DFT results

We ran r2SCAN meta-GGA on the neutral zinc vacancy (VZn) in Zn3RuLa2 (space group R-3m, #166) (24-atom cell) and found that its near-Fermi-level density of states (DOS, window half-width ≈ 0.4 eV) is 0.744 states/eV per atom.
When the neutral silver vacancy (VAg) (13-fold site) in Zn2Ag5Mg5 (space group C2/m, #12) (36-atom cell) is calculated with HSE06 hybrid DFT, the near-Fermi-level density of states (DOS, window half-width ≈ 0.4 eV) is 0.264 states/eV per atom.
When zinc on the copper site (ZnCu) (next to 8 Cu and 4 Rh) in Cu5Rh2 (space group P-1, #2) (1 in 20) is calculated with optPBE-vdW, the near-Fermi-level density of states (DOS, window half-width ≈ 0.4 eV) is 0.919 states/eV per atom.
We ran HISS on zinc on the indium site (ZnIn) in BiIn2Pd8 (space group Cmmm, #65) (1 in 6) and found that its near-Fermi-level density of states (DOS, window half-width ≈ 0.4 eV) is 0.217 states/eV per atom.
We ran HISS on Zr substituting for Y in Y3Pt2Au3 (space group P31m) (1 in 9) and found that its near-Fermi-level density of states (DOS, window half-width ≈ 0.4 eV) is 0.449 states/eV per atom.
We ran HSE06 hybrid DFT on Al substituting for Si (5-fold site) in Mg5Si3 (space group Fmmm) (1 in 12) and found that its near-Fermi-level density of states (DOS, window half-width ≈ 0.4 eV) is 0.267 states/eV per atom.
We ran r2SCAN meta-GGA on iridium on the tantalum site (IrTa) in theta-TaN (space group P-6m2, #187) (1 in 18) and found that its near-Fermi-level density of states (DOS, window half-width ≈ 0.4 eV) is 0.077 states/eV per atom.
When the neutral germanium vacancy (VGe) in HgGeTe (space group P3m1, #156) (27-atom cell) is calculated with r2SCAN+SOC, the near-Fermi-level density of states (DOS, window half-width ≈ 0.4 eV) is 0.263 states/eV per atom.